First-principles data

At the r2SCAN+rVV10 with HSE06 band edges level, a Nb-on-B substitution in h-boron nitride (No. 194) (Δμ_i = 0 for all elements, relative to the elemental phases) (remark: not converged with the cell's size; not checked against measurements) shows a formation energy for E_F in the middle of the band gap of 5.66 eV and a most stable charge state with the Fermi level at midgap of 1 e.
At the rev-vdW-DF2 with HSE06 band edges level, an interstitial Pd atom in monoclinic gallium oxide (Δμ_i = 0 for all elements, relative to the elemental phases) (remark: a lower state may be missing; not checked against measurements) shows a formation energy for E_F in the middle of the band gap of 3.72 eV and a most stable charge state with the Fermi level at midgap of 2 e.